Computed values

DFT-PBEsol run on Co2Ge (Pnma) (remark: doubtful) finished: net moment = 0.32 μB/atom
DFT-r2SCAN run on TiMnIrNi (P42/mmc) finished: net moment = 0.96 μB/atom
PBEsol+SOC run on Sc2NiAlO6 (R3) finished: net moment = 0.10 μB/atom
optPBE-vdW run on Na2ScTiSe4 (P2/m) finished: net moment = 0.12 μB/atom
DFT (LDA) run on Co2B (I4/mcm) finished: net moment = 0.51 μB/atom; vs experiment: saturation moment per atom = 0.507 μB (printed per 3d atom)
DFT-PBEsol run on Gd2NiZn3 (Pmm2) finished: net moment = 2.43 μB/atom
DFT-PBEsol run on CoNi2Cu3Al6 (Pm), +4.5% biaxial strain parallel to (001), zero out-of-plane strain finished: net moment = 0.02 μB/atom
PBEsol+SOC run on Nd2CN2O2 (P-3m1) finished: net moment = 0.84 μB/atom
DFT-r2SCAN run on MnRuSi2 (P21), on the lattice of MnFeSi2 finished: net moment = 0.25 μB/atom
DFT (LDA) run on BaMn3O4 (Cmmm) finished: net moment = 1.38 μB/atom
DFT-PBEsol run on Fe3PtPdNi7 (Pmmm), sheared by +1.8% between the [010] and [001] axes finished: net moment = 1.13 μB/atom
r2SCAN-L run on VMnFeMg (P4/nmm) (remark: doubtful) finished: net moment = 0.96 μB/atom
HISS run on Fe2Co2Cu5Au3 (Cm) finished: net moment = 0.93 μB/atom
PBEsol+SOC run on Co2NiPd (P4/nmm) finished: net moment = 1.09 μB/atom
HSEsol run on CsIrF6 (R-3m), uniaxial [0001] strain of +0.75% finished: net moment = 0.25 μB/atom
DFT-HSE06 run on Ti3WO8 (Immm) finished: net moment = 0.17 μB/atom
DFT-r2SCAN run on CrPt2Cd (P4/mmm), with the lattice vectors of CrPt2Ag finished: net moment = 0.00 μB/atom
DFT (LDA) run on D019 MoCo3 (P6_3/mmc), uniaxial [1-100] strain of -1% finished: net moment = 0.07 μB/atom
PBEsol+SOC run on Fe5GaSn2 (I4/mmm) finished: net moment = 0.94 μB/atom
DFT-r2SCAN run on FeCoPt5 (R3m), uniaxial [0001] strain of +1.5% finished: net moment = 0.96 μB/atom
DFT-HSE06 run on CoAu3 (Pm-3m), with the lattice vectors of CoPt3 (remark: doubtful: the run may have ended in a false, metastable or unconverged electronic or spin state) finished: net moment = 0.64 μB/atom
rVV10+U+SOC run on CoSi4O10 (P4/ncc) finished: net moment = 0.20 μB/atom
DFT-PBEsol run on Rb2MnI6 (Fm-3m) finished: net moment = 0.35 μB/atom
DFT-PBEsol run on VMo3S7Se (P3m1), on the lattice of VSn3S7Se (remark: doubtful: the run may have ended in a false, metastable or unconverged electronic or spin state) finished: net moment = 0.00 μB/atom